First-principles data

a-SiO2 with 4.1 surface OH sites per nm², band of the rock of CH2 bonded to C and Si (mixed with the rock of CH3 bonded to C; rock of CH2 bonded to two C; one mode per cell) at the reacting site before the step O-H* + O-Si(nPr)Cl2* → (O)2Si(nPr)Cl* + HCl (earlier: Si(nPr)Cl3 binds at O-H and loses Cl as HCl), cell area 1.5 nm²
functional: r2SCAN+rVV10
remark: not checked against measurements; one small patch, and a learned potential made the glass
infrared intensity (per cell, field normal to the surface): 4.0 km/mol